First-principles data

Compound	Symmetry	Functional	Result
trigonal Co2NiSi5Zr	P3m1	PBEsol	average DOS within approximately ±0.2 eV of the Fermi level 0.419 states/eV per atom
monoclinic Ca3MoO6	C2/m	HSE06	conduction-band effective mass 1.16 m_0
In2Ga2AlSb5	C2	HSE06	energy relative to the I-4m2 ordering -1.467 meV per atom
orthorhombic MnNb4Ru	Pmma	r2SCAN	average DOS within approximately ±0.4 eV of the Fermi level 0.665 states/eV per atom; energy relative to the Pmmn ordering 5.817 meV per atom